Computed values

Compound	Case	Functional	Remark	Result
amorphous InGaZnO4 (a-InGaZnO4)	Zn atom (bonded to 4 O; 2.91 Å from the defect) at an O vacancy (charge +2; the missing O was bonded to 1 In, 1 Ga and 1 Zn; nearest metals In at 2.1 Å, Zn at 2.2 Å, Ga at 2.4 Å, Zn at 2.9 Å and Zn at 3.0 Å)	HSE06 on r2SCAN geometries	such values missed their lab check; a learned potential made the glass	C_Q(⁶⁷Zn) 35.5 MHz
amorphous In-Ga-Zn oxide (In:Ga:Zn = 1:1:4)	Zn atom (with a share of the trapped electrons; neighbours O at 1.98, 2.00 and 2.02 Å; nearest metal Zn at 2.52 Å; 1.86 Å from the defect) at an O vacancy (charge 0; the missing O was bonded to 4 Zn; nearest metals Zn at 1.5 Å, Zn at 1.8 Å, Zn at 1.9 Å, Zn at 3.2 Å and Zn at 3.3 Å)	LAK on r2SCAN geometries	such values missed their lab check; a learned potential made the glass	C_Q(⁶⁷Zn) -8.5 MHz; quadrupolar asymmetry parameter η_Q 0.20
amorphous In-Zn-O with In:Zn = 1:3	Zn atom (with a share of the trapped electrons; neighbours O at 1.95, 1.97 and 2.10 Å; nearest metal Zn at 2.37 Å; 2.16 Å from the defect) at interstitial H (charge -1; as a hydroxyl; nearest metals Zn at 2.0 Å, Zn at 2.2 Å, Zn at 2.6 Å, In at 2.6 Å and Zn at 2.7 Å)	HSE06 on r2SCAN geometries	such values missed their lab check; a learned potential made the glass; it may ionize in a larger cell; metals trap two of the electrons, and in HSE06 such forms are almost never as stable as charge +1; the sign means little, as η is near 1	C_Q(⁶⁷Zn) -15.7 MHz; quadrupolar asymmetry parameter η_Q 0.94
amorphous 1:3:6 indium-gallium-zinc oxide	Zn atom (neighbours O at 1.96, 1.98, 2.01 and 2.05 Å; nearest metal Zn at 3.05 Å; 2.05 Å from the defect) at an O vacancy (charge +2; the missing O was bonded to 1 Ga and 3 Zn; nearest metals Zn at 2.1 Å, Zn at 2.4 Å, Ga at 2.5 Å, Ga at 2.9 Å and Zn at 3.2 Å)	LAK on r2SCAN geometries	such values missed their lab check; a learned potential made the glass; the structure isn't a minimum in HSE06; includes a lasting rearrangement of the glass; the sign means little, as η is near 1	C_Q(⁶⁷Zn) -12.8 MHz; quadrupolar asymmetry parameter η_Q 0.99
amorphous Ga-Zn-O with Ga:Zn = 1:1	Zn atom (bonded to 4 O; 2.94 Å from the defect) at interstitial H (charge +1; as a hydroxyl; nearest metals Zn at 2.4 Å, Zn at 2.4 Å, Zn at 2.5 Å, Ga at 2.6 Å and Ga at 2.7 Å)	LAK on r2SCAN geometries	such values missed their lab check; a learned potential made the glass; includes a lasting rearrangement of the glass	C_Q(⁶⁷Zn) 20.9 MHz
amorphous In-Zn-O with In:Zn = 1:5	Zn atom (bonded to 3 O; to 4 O without the defect; 3.43 Å from the defect) at an O vacancy holding one H (charge -1; as H on metal; the missing O was bonded to 4 Zn; nearest metals Zn at 1.8 Å, Zn at 1.9 Å, Zn at 2.2 Å, Zn at 2.8 Å and Zn at 3.4 Å)	HSE06 on r2SCAN geometries	such values missed their lab check; a learned potential made the glass; it may ionize in a larger cell; metals trap two of the electrons, and in HSE06 such forms are almost never as stable as charge +1; the sign means little, as η is near 1	C_Q(⁶⁷Zn) 17.2 MHz
amorphous Ga-Zn-O with Ga:Zn = 1:2	Zn atom (bonded to 4 O; 3.32 Å from the defect) at interstitial H (charge +1; as a hydroxyl; nearest metals Zn at 2.5 Å, Zn at 2.7 Å, Zn at 2.8 Å, Ga at 2.8 Å and Ga at 3.1 Å)	HSE06 on r2SCAN geometries	such values missed their lab check; a learned potential made the glass; includes a lasting rearrangement of the glass	C_Q(⁶⁷Zn) 20.2 MHz
amorphous In-Ga-Zn oxide (In:Ga:Zn = 2:1:1)	Zn atom (bonded to 3 O at 1.83 to 1.92 Å), defect-free, quenched sample 1	LAK on r2SCAN geometries	such values missed their lab check; a learned potential made the glass	C_Q(⁶⁷Zn) 57.8 MHz